First-principles data

Task: estimate the RPBE result for a single oxygen vacancy near the interface between (100)-oriented orthorhombic HfO2 and the amorphous SiO2 beneath it (0.3 Å into the orthorhombic HfO2 from interface 1, total charge 0, reaction: the O vacancy + H2 → 2 H on its cations) (remark: one path at one site in one model; the bonds that change differ from those named; not checked against measurements).
Answer: forward activation energy 1.60 eV, reverse barrier 1.82 eV and total-energy change from initial to final state -0.23 eV